DFT results

Compound, Space group, Case, Theory, Remark, Result
VRuTe3, R-3, -, DFT-r2SCAN, -, C13 40.40 GPa; C33 70.45 GPa; C44 42.04 GPa; highest Gamma-point phonon wavenumber of the calculated cell 226.2 cm^-1; highest spin magnetic moment among all atomic sites 2.303 μB; ν_VRH 0.301
YCo4Sn2Ge4, I-42m, -, DFT-PBEsol, -, average volume per atom 16.0 A^3/atom
AuCs₅Br₄, I4/mmm, "(100) face, t_film = 10.2 Å", DFT-HSE06, -, average nearest-neighbour interatomic distance 3.555 Å; extent of the slab's atomic coordinates along the surface normal 7.893 Å; minimum interatomic distance 3.536 Å
NiSi₂P₃, Imm2, "(100) face, t_film = 7.0 Å", r2SCAN+rVV10, doubtful: it includes the strain energy of another functional's geometry, γ_surf 1.18 J/m²